orthorhombic Pb₃STe₂ (space group Immm), +1.5% biaxial strain in the (010) plane by mTASK (remark: doubtful) → electron effective mass 0.20 m_e
PbCd4Se5 (space group R3m), on the lattice of PbCd4S5 by DFT (r2SCAN) (remark: doubtful) → electron effective mass 0.21 m_e
orthorhombic C₆H₅I₂N (space group P2₁2₁2₁) by r2SCAN+D3(BJ)-ATM → electron effective mass 1.90 m_e
Ba2BiTaO6 (space group C2/m), -3% uniaxial strain along [010] by DFT-PBEsol → electron effective mass 0.47 m_e
Pb2SBr2 (space group R-3m) by rev-vdW-DF2 → electron effective mass 0.29 m_e
ilmenite-type ZnGeO3 (space group R-3) by DFT-PBEsol → electron effective mass 0.23 m_e
monoclinic Nb₂Re₂S₇Te (space group Pm) by r2SCAN+rVV10 → electron effective mass 1.42 m_e
trigonal SrAs₂O₆ (space group P-31m), at 7.5 GPa by DFT-PBEsol → electron effective mass 0.46 m_e
alpha-GeSe (space group Pnma) by DFT (r2SCAN) → electron effective mass 0.25 m_e
monoclinic C₈H₇SbO₂ (space group P2₁) by r2SCAN+D3(BJ) → electron effective mass 2.02 m_e
anti-Ruddlesden–Popper Ca₄As₂O (space group I4/mmm), +1.5% biaxial strain in the (100) plane, other dimensions held by vdW-DF-cx → electron effective mass 0.27 m_e
CH4P2O (space group P-421m), at 3 GPa by r2SCAN+D3(BJ) → electron effective mass 1.03 m_e
orthorhombic BrI (space group Cmcm), -1% biaxial strain in the (001) plane by rSCAN → electron effective mass 0.80 m_e
orthorhombic C₂Cl₄N₃P (space group Cmcm) by DFT (LDA) (remark: doubtful) → electron effective mass 5.04 m_e
monoclinic PbGe₂Br₆ (space group C2/m) by DFT (LDA) → electron effective mass 0.36 m_e
monoclinic MgZn₂InGaO₆ (space group Pm), +1.5% biaxial strain in the (001) plane by DFT (r2SCAN) → electron effective mass 0.23 m_e
monoclinic C₁₈H₈N₄O₂ (space group C2/m) by HSE06+D3 (remark: doubtful) → electron effective mass 1.38 m_e
triclinic WSBr₄ (space group P-1), at 1 GPa by r2SCAN+D3(BJ) (remark: doubtful) → electron effective mass 3.23 m_e
C18H8Se4 (space group P21/c) by r2SCAN+D3(BJ) → electron effective mass 3.04 m_e
α-CF₄, at 2 GPa by r2SCAN+D3(BJ) → electron effective mass 0.65 m_e
monoclinic Be₂Si₂BiAs₃ (space group C2) by DFT (r2SCAN) → electron effective mass 0.29 m_e
tetragonal Na₂HgGeS₄ (space group I-42m) by DFT-PBEsol → electron effective mass 0.22 m_e
rhombohedral Be₂Cd₃Se₂Te₃ (space group R3m) by MGGAC → electron effective mass 0.22 m_e
CdScSbS (space group R3m) by DFT-PBEsol (remark: doubtful: the gap is so narrow that the bands may be inverted) → electron effective mass 0.21 m_e
rhombohedral BaSrHf₂O₆ (space group R3m), on the lattice of BaSrTi2O6 by DFT (r2SCAN) → electron effective mass 0.43 m_e
Ta2O5 (space group Pbam), -2% uniaxial strain along [100] by DFT (r2SCAN) → electron effective mass 0.75 m_e
C22H10Cl4N2 (space group P-1), at 1 GPa by r2SCAN+rVV10 → electron effective mass 1.75 m_e
monoclinic Cd₈SeS₃Te₄ (space group C2) by DFT-PBEsol → electron effective mass 0.07 m_e
monoclinic BaLaNiAsO₆ (space group Cm) by DFT-PBEsol → electron effective mass 2.40 m_e
triclinic C₂₀H₂₄N₄O₁₀ (space group P-1), at 1.5 GPa by r2SCAN+D3(BJ) (remark: doubtful: the cell isn't fully relaxed) → electron effective mass 4.43 m_e
tetragonal Na₂ZnSiS₄ (space group I-4), at 2 GPa by DFT (r2SCAN) → electron effective mass 0.31 m_e
orthorhombic KAg₃ZrSe₂S₂ (space group Cmm2) by hybrid DFT (HSE06) → electron effective mass 0.33 m_e